crystal & symmetry & case & functional & defect formation energy [eV] \\
\hline
ZrTiSi4 & Amm2 & neutral Si vacancy (site 2 of 4), 30-atom cell, from the pure elements & MACE-MPA-0 (machine-learned potential) & 1.00 \\